First-principles data

- bare Co(0001), C atom (bonded to 3 H and C; one of 2 alike) of intact adsorbed acetone, coverage 1.19 per nm²: r2SCAN ΔSCF on r2SCAN+rVV10 geometries (remark: not checked against measurements) core-level C 1s binding-energy shift (relative to C bonded to 3 H and C in gaseous acetone, after adding the adsorbate-free surface's work function) -1.64 eV, initial-state part of the C 1s shift (relative to C bonded to 3 H and C in gaseous acetone, after adding the adsorbate-free surface's work function) 0.95 eV, final-state (screening) part of the C 1s shift (relative to C bonded to 3 H and C in gaseous acetone, after adding the adsorbate-free surface's work function) -2.59 eV